| Formula | Case | Functional | Remark | Result |
|---|---|---|---|---|
| the aqueous cleavage of the Si-Ge bond of SiH2(GeH3)-GeH3 (a cluster model of SiGe) by OH⁻ | 2 further explicit waters, etchant at 1 mol/L, associative path | ωB97M-V/SMD//B3LYP-D4 | this method missed its lab check; ωB97M-V's barriers for Ge and SiGe are far above those from measured etch rates | gas-phase electronic contribution to ΔG‡ at 25 °C -98.1 kJ mol⁻¹; continuum solvation contribution to the Gibbs energy of activation at 25 °C 83.8 kJ mol⁻¹; ΔZPVE term in ΔG‡ (25 °C) 7.8 kJ mol⁻¹; ΔH_therm contribution to ΔG‡(25 °C) 0.3 kJ mol⁻¹; entropic component of the activation free energy (−TΔS, 25 °C) 47.6 kJ mol⁻¹ |
| aqueous etching reaction in which HF acts with HCl to split the Si–N bond of Si(OH)₂F-NHSiH₃ (a model cluster for Si3N4) | 3 additional explicit water molecules, 1 M preassociated etchant, associative pathway | ωB97M-V/SMD//B3LYP-D4 | this method missed its lab check; ωB97M-V's Si-N barriers are far below those from measured etch rates | gas-phase electronic contribution to ΔG‡ at 25 °C -82.7 kJ mol⁻¹; continuum solvation contribution to the Gibbs energy of activation at 25 °C 38.3 kJ mol⁻¹; ΔZPVE term in ΔG‡ (25 °C) 18.9 kJ mol⁻¹; ΔH_therm contribution to ΔG‡(25 °C) -1.0 kJ mol⁻¹; entropic component of the activation free energy (−TΔS, 25 °C) 56.4 kJ mol⁻¹ |
| aqueous cleavage of the Si-O bond of Si(CH₃)₂-O in the ring Si(CH₃)₂O(SiH₂O) (a cluster model of a low-k organosilicate) by HF | plus 3 explicit H2O, etchant conc. 1 M, proceeding associatively | ωB97M-V/SMD//B3LYP-D4 | this method missed its lab check; a structure keeps a stray imaginary mode | gas-phase electronic contribution to ΔG‡ at 25 °C -8.3 kJ mol⁻¹; continuum solvation contribution to the Gibbs energy of activation at 25 °C -3.6 kJ mol⁻¹; ΔZPVE term in ΔG‡ (25 °C) 0.7 kJ mol⁻¹; ΔH_therm contribution to ΔG‡(25 °C) 1.7 kJ mol⁻¹; entropic component of the activation free energy (−TΔS, 25 °C) 45.7 kJ mol⁻¹ |
| aqueous cleavage of the Si-O bond of Si(CH=CH2)(CH3)2-OSiH3 (a cluster model of a silylated oxide or low-k film) by water (helped by H3PO4) | plus 3 explicit H2O, etchant conc. 1 M, proceeding associatively | ωB97M-V/SMD//B3LYP-D4 | this method missed its lab check | gas-phase electronic contribution to ΔG‡ at 25 °C 55.8 kJ mol⁻¹; continuum solvation contribution to the Gibbs energy of activation at 25 °C -13.8 kJ mol⁻¹; ΔZPVE term in ΔG‡ (25 °C) 3.6 kJ mol⁻¹; ΔH_therm contribution to ΔG‡(25 °C) -0.4 kJ mol⁻¹; entropic component of the activation free energy (−TΔS, 25 °C) 57.2 kJ mol⁻¹ |
| Si–N bond cleavage by aqueous H₂PO₄⁻ in the silicon nitride cluster model SiH(OH)₂-NHSiH₃ | plus 3 explicit H2O, etchant conc. 1 M, proceeding associatively | ωB97M-V/SMD//B3LYP-D4 | this method missed its lab check; ωB97M-V's Si-N barriers are far below those from measured etch rates | gas-phase electronic contribution to ΔG‡ at 25 °C -108.5 kJ mol⁻¹; continuum solvation contribution to the Gibbs energy of activation at 25 °C 94.1 kJ mol⁻¹; ΔZPVE term in ΔG‡ (25 °C) 15.1 kJ mol⁻¹; ΔH_therm contribution to ΔG‡(25 °C) -3.2 kJ mol⁻¹; entropic component of the activation free energy (−TΔS, 25 °C) 60.6 kJ mol⁻¹ |
| aqueous Si-O scission with F⁻ as the etching species (Si(GeH₃)₃-OH cluster for SiGe) | plus 3 explicit H2O, etchant conc. 1 M, proceeding associatively | ωB97M-V/SMD//B3LYP-D4 | this method missed its lab check | gas-phase electronic contribution to ΔG‡ at 25 °C -55.5 kJ mol⁻¹; continuum solvation contribution to the Gibbs energy of activation at 25 °C 79.1 kJ mol⁻¹; ΔZPVE term in ΔG‡ (25 °C) 0.0 kJ mol⁻¹; ΔH_therm contribution to ΔG‡(25 °C) -4.2 kJ mol⁻¹; entropic component of the activation free energy (−TΔS, 25 °C) 66.3 kJ mol⁻¹ |
| HF₂⁻-induced cleavage of the Si-C bond of SiF₃-C₂H₅ in water (cluster model of an as-deposited or plasma-treated low-k film) | plus 3 explicit H2O, etchant conc. 1 M, proceeding associatively | ωB97M-V/SMD//B3LYP-D4 | this method missed its lab check | gas-phase electronic contribution to ΔG‡ at 25 °C 65.8 kJ mol⁻¹; continuum solvation contribution to the Gibbs energy of activation at 25 °C -22.1 kJ mol⁻¹; ΔZPVE term in ΔG‡ (25 °C) 6.4 kJ mol⁻¹; ΔH_therm contribution to ΔG‡(25 °C) -3.3 kJ mol⁻¹; entropic component of the activation free energy (−TΔS, 25 °C) 63.2 kJ mol⁻¹ |
| acidic Si–O hydrolysis (cluster: Si(OH)F₂-OSiH₃, model for: SiO₂, etchant: aq. H₃O⁺) | plus 2 explicit H2O, etchant conc. 1 M, proceeding associatively | ωB97M-V/SMD//B3LYP-D4 | this method missed its lab check; probably too high, as the hydronium must stay beside the bond | gas-phase electronic contribution to ΔG‡ at 25 °C 33.2 kJ mol⁻¹; continuum solvation contribution to the Gibbs energy of activation at 25 °C -16.4 kJ mol⁻¹; ΔZPVE term in ΔG‡ (25 °C) 4.4 kJ mol⁻¹; ΔH_therm contribution to ΔG‡(25 °C) -4.7 kJ mol⁻¹; entropic component of the activation free energy (−TΔS, 25 °C) 60.1 kJ mol⁻¹ |
| the aqueous oxidation of the Si-Si bond of SiH3-SiH3 (a cluster model of silicon) by H2O2 | 4 further explicit waters, etchant at 1 mol/L, multistep oxidation | ωB97M-V/SMD//B3LYP-D4 | this method missed its lab check | gas-phase electronic contribution to ΔG‡ at 25 °C 108.6 kJ mol⁻¹; continuum solvation contribution to the Gibbs energy of activation at 25 °C -23.2 kJ mol⁻¹; ΔZPVE term in ΔG‡ (25 °C) -3.9 kJ mol⁻¹; ΔH_therm contribution to ΔG‡(25 °C) 0.5 kJ mol⁻¹; entropic component of the activation free energy (−TΔS, 25 °C) 44.9 kJ mol⁻¹ |
| aqueous oxidation of the Si-H bond of Si(SiH3)(CH3)(OH)-H (a cluster model of silicon with carbon) by peracetic acid | stepwise oxidation mechanism, 3 additional explicit waters, etchant concentration 1 mol/L | ωB97M-V/SMD//B3LYP-D4 | this method missed its lab check | gas-phase electronic contribution to ΔG‡ at 25 °C 48.8 kJ mol⁻¹; continuum solvation contribution to the Gibbs energy of activation at 25 °C -0.4 kJ mol⁻¹; ΔZPVE term in ΔG‡ (25 °C) 4.9 kJ mol⁻¹; ΔH_therm contribution to ΔG‡(25 °C) -1.8 kJ mol⁻¹ |
| Ge–Si bond oxidation in GeH(SiH₃)₂-SiH₃ (SiGe model cluster) by aqueous ClO⁻ | stepwise oxidation mechanism, 3 additional explicit waters, etchant concentration 1 mol/L | ωB97M-V/SMD//B3LYP-D4 | this method missed its lab check; only the oxidant's O transfer was searched, and its Cl transfer may be much faster; ωB97M-V's barriers for Ge and SiGe are far above those from measured etch rates | gas-phase electronic contribution to ΔG‡ at 25 °C -71.9 kJ mol⁻¹; continuum solvation contribution to the Gibbs energy of activation at 25 °C 54.6 kJ mol⁻¹; ΔZPVE term in ΔG‡ (25 °C) 10.3 kJ mol⁻¹; ΔH_therm contribution to ΔG‡(25 °C) -2.1 kJ mol⁻¹; entropic component of the activation free energy (−TΔS, 25 °C) 60.6 kJ mol⁻¹ |
| the aqueous cleavage of the Hf-O bond of Hf(OSiH3)2(OH)-OSiH3 (a cluster model of a silicate of Hf) by HF with H3O⁺ | 3 further explicit waters, etchant at 1 mol/L, its parts already together, a path on which the metal first binds the new group | ωB97M-V/SMD//B3LYP-D4 | this method missed its lab check; the metal has fewer neighbors than in many solids, so may react far more easily than its film; the metal may hold too few waters; ωB97M-V's barriers on metals are below measured ones; forms with a further bridge, which can be much lower, were left out | gas-phase electronic contribution to ΔG‡ at 25 °C 22.0 kJ mol⁻¹; continuum solvation contribution to the Gibbs energy of activation at 25 °C -3.8 kJ mol⁻¹; ΔZPVE term in ΔG‡ (25 °C) 4.3 kJ mol⁻¹; ΔH_therm contribution to ΔG‡(25 °C) -2.9 kJ mol⁻¹; entropic component of the activation free energy (−TΔS, 25 °C) 9.5 kJ mol⁻¹ |
| aqueous-phase Zn–O bond scission by HF in the Zn(OH)(H₂O)₂–OZn(OH)(H₂O)₂ cluster model of In-, Ga-, Zn- or Sn-based oxides (IGZO, ITO, etc.) | 3 additional explicit water molecules, 1 M etchant, pathway in which the metal first binds the incoming group | ωB97M-V/SMD//B3LYP-D4 | this method missed its lab check; the metal has fewer neighbors than in many solids, so may react far more easily than its film; the metal may hold too few waters; ωB97M-V's barriers on metals are below measured ones; forms with a further bridge, which can be much lower, were left out | gas-phase electronic contribution to ΔG‡ at 25 °C 20.6 kJ mol⁻¹; continuum solvation contribution to the Gibbs energy of activation at 25 °C 11.5 kJ mol⁻¹; ΔZPVE term in ΔG‡ (25 °C) -2.4 kJ mol⁻¹; ΔH_therm contribution to ΔG‡(25 °C) -3.1 kJ mol⁻¹; entropic component of the activation free energy (−TΔS, 25 °C) 5.9 kJ mol⁻¹ |
| the aqueous cleavage of the Si-O bond of Si(OH)3-OH by HF2⁻ | 2 further explicit waters, etchant at 1 mol/L, associative path | ωB97M-V/SMD//B3LYP-D4 | this method missed its lab check | gas-phase electronic contribution to ΔG‡ at 25 °C -92.1 kJ mol⁻¹; continuum solvation contribution to the Gibbs energy of activation at 25 °C 75.7 kJ mol⁻¹; ΔZPVE term in ΔG‡ (25 °C) 11.6 kJ mol⁻¹; ΔH_therm contribution to ΔG‡(25 °C) 0.9 kJ mol⁻¹; entropic component of the activation free energy (−TΔS, 25 °C) 45.6 kJ mol⁻¹ |
| Si–Si bond rupture in aqueous medium with HF₂⁻ as the etching species (silicon represented by the cluster SiH₂(SiH₃)–SiH₃) | 1 further explicit water, etchant at 1 mol/L, associative path | ωB97M-V/SMD//B3LYP-D4 | this method missed its lab check; with so few waters the barrier may be far off | gas-phase electronic contribution to ΔG‡ at 25 °C 7.2 kJ mol⁻¹; continuum solvation contribution to the Gibbs energy of activation at 25 °C 68.3 kJ mol⁻¹; ΔZPVE term in ΔG‡ (25 °C) -11.5 kJ mol⁻¹; ΔH_therm contribution to ΔG‡(25 °C) 1.1 kJ mol⁻¹; entropic component of the activation free energy (−TΔS, 25 °C) 43.8 kJ mol⁻¹ |
| aqueous OH⁻ cleavage of the B-N bond of the B(NH₂)₂-NHB(NH₂)₂ cluster, a model of boron nitride | plus 3 explicit H2O, etchant conc. 1 M, proceeding associatively | ωB97M-V/SMD//B3LYP-D4 | this method missed its lab check | gas-phase electronic contribution to ΔG‡ at 25 °C 28.7 kJ mol⁻¹; continuum solvation contribution to the Gibbs energy of activation at 25 °C -8.7 kJ mol⁻¹; ΔZPVE term in ΔG‡ (25 °C) 17.1 kJ mol⁻¹; ΔH_therm contribution to ΔG‡(25 °C) -6.0 kJ mol⁻¹; entropic component of the activation free energy (−TΔS, 25 °C) 66.0 kJ mol⁻¹ |
| B-O bond of B(OH)F-OSi(OH)₃ (model cluster of borosilicate glass) cleaved in water by HF with added HCl | 3 additional explicit water molecules, 1 M preassociated etchant, associative pathway | ωB97M-V/SMD//B3LYP-D4 | this method missed its lab check; rough, as its top isn't a saddle | gas-phase electronic contribution to ΔG‡ at 25 °C 2.7 kJ mol⁻¹; continuum solvation contribution to the Gibbs energy of activation at 25 °C 43.0 kJ mol⁻¹; ΔZPVE term in ΔG‡ (25 °C) -8.3 kJ mol⁻¹; ΔH_therm contribution to ΔG‡(25 °C) 1.1 kJ mol⁻¹; entropic component of the activation free energy (−TΔS, 25 °C) -3.1 kJ mol⁻¹ |
| aqueous cleavage of the Si-O bond of Si(C(CH3)3)(CH3)2-OSiH3 (a cluster model of a silylated oxide or low-k film) by F⁻ | plus 3 explicit H2O, etchant conc. 1 M, proceeding associatively | ωB97M-V/SMD//B3LYP-D4 | this method missed its lab check | gas-phase electronic contribution to ΔG‡ at 25 °C -49.9 kJ mol⁻¹; continuum solvation contribution to the Gibbs energy of activation at 25 °C 77.1 kJ mol⁻¹; ΔZPVE term in ΔG‡ (25 °C) 15.6 kJ mol⁻¹; ΔH_therm contribution to ΔG‡(25 °C) -5.7 kJ mol⁻¹; entropic component of the activation free energy (−TΔS, 25 °C) 69.0 kJ mol⁻¹ |
| attack by H₂O₂, with retention of its O–O bond, that ruptures the Sn–O bond of a SnF₃-OSn(OH)₃ cluster representing SnO₂ in aqueous medium | 3 additional explicit water molecules, 1 M etchant, pathway in which the metal first binds the incoming group | ωB97M-V/SMD//B3LYP-D4 | this method missed its lab check; the metal has fewer neighbors than in many solids, so may react far more easily than its film; the metal may hold too few waters; ωB97M-V's barriers on metals are below measured ones; forms with a further bridge, which can be much lower, were left out | gas-phase electronic contribution to ΔG‡ at 25 °C 70.6 kJ mol⁻¹; continuum solvation contribution to the Gibbs energy of activation at 25 °C -11.3 kJ mol⁻¹; ΔZPVE term in ΔG‡ (25 °C) 0.0 kJ mol⁻¹; ΔH_therm contribution to ΔG‡(25 °C) 0.2 kJ mol⁻¹; entropic component of the activation free energy (−TΔS, 25 °C) -0.1 kJ mol⁻¹ |
| HF-assisted oxidation by H₂O₂ in water of the Ge-Si bond in a Ge(OH)₃-SiH₃ cluster representing SiGe | 3 additional explicit water molecules, 1 M preassociated etchant, stepwise oxidation | ωB97M-V/SMD//B3LYP-D4 | this method missed its lab check; ωB97M-V's barriers for Ge and SiGe are far above those from measured etch rates | gas-phase electronic contribution to ΔG‡ at 25 °C 86.2 kJ mol⁻¹; continuum solvation contribution to the Gibbs energy of activation at 25 °C 12.2 kJ mol⁻¹; ΔZPVE term in ΔG‡ (25 °C) -11.3 kJ mol⁻¹; ΔH_therm contribution to ΔG‡(25 °C) 1.7 kJ mol⁻¹; entropic component of the activation free energy (−TΔS, 25 °C) -4.2 kJ mol⁻¹ |
| H₂O₂/HF oxidation of the Ge-Ge bond in GeH₂(OH)-GeH₃, a cluster model of germanium, in water | 3 additional explicit water molecules, 1 M preassociated etchant, stepwise oxidation | ωB97M-V/SMD//B3LYP-D4 | this method missed its lab check; probably too high, as this functional overestimates saddles with a long O-O bond; ωB97M-V's barriers for Ge and SiGe are far above those from measured etch rates | gas-phase electronic contribution to ΔG‡ at 25 °C 75.7 kJ mol⁻¹; continuum solvation contribution to the Gibbs energy of activation at 25 °C 10.5 kJ mol⁻¹; ΔZPVE term in ΔG‡ (25 °C) -7.5 kJ mol⁻¹; ΔH_therm contribution to ΔG‡(25 °C) 4.7 kJ mol⁻¹; entropic component of the activation free energy (−TΔS, 25 °C) 40.8 kJ mol⁻¹ |
| the aqueous cleavage of the Si-C bond of Si(CH3)(OH)2-CH3 (a cluster model of a low-k organosilicate) by acid hydrolysis with H3O⁺ | 3 further explicit waters, etchant at 1 mol/L, dissociative path | ωB97M-V/SMD//B3LYP-D4 | this method missed its lab check; probably too high, as the hydronium must stay beside the bond | gas-phase electronic contribution to ΔG‡ at 25 °C 46.0 kJ mol⁻¹; continuum solvation contribution to the Gibbs energy of activation at 25 °C 55.8 kJ mol⁻¹; ΔZPVE term in ΔG‡ (25 °C) 2.9 kJ mol⁻¹; ΔH_therm contribution to ΔG‡(25 °C) -4.8 kJ mol⁻¹; entropic component of the activation free energy (−TΔS, 25 °C) 62.0 kJ mol⁻¹ |
| the aqueous cleavage of the Si-O bond of Si(OH)2F-OSi(OH)3 (a cluster model of SiO2) by HF | 4 further explicit waters, etchant at 1 mol/L, associative path | ωB97M-V/SMD//B3LYP-D4 | this method missed its lab check | gas-phase electronic contribution to ΔG‡ at 25 °C -40.0 kJ mol⁻¹; continuum solvation contribution to the Gibbs energy of activation at 25 °C -11.2 kJ mol⁻¹; ΔZPVE term in ΔG‡ (25 °C) 22.6 kJ mol⁻¹; ΔH_therm contribution to ΔG‡(25 °C) -8.5 kJ mol⁻¹; entropic component of the activation free energy (−TΔS, 25 °C) 75.4 kJ mol⁻¹ |
| hydrolysis of the Si–Ge bond in the SiGe cluster model SiH₂(GeH₃)-GeH₃ by H2O in aqueous solution | etchant at 1 mol/L, no additional explicit waters, direct adduct-free path | ωB97M-V/SMD//B3LYP-D4 | this method missed its lab check; ωB97M-V's barriers for Ge and SiGe are far above those from measured etch rates | gas-phase electronic contribution to ΔG‡ at 25 °C 168.4 kJ mol⁻¹; continuum solvation contribution to the Gibbs energy of activation at 25 °C -35.5 kJ mol⁻¹; ΔZPVE term in ΔG‡ (25 °C) 4.3 kJ mol⁻¹; ΔH_therm contribution to ΔG‡(25 °C) -2.3 kJ mol⁻¹; entropic component of the activation free energy (−TΔS, 25 °C) 26.2 kJ mol⁻¹ |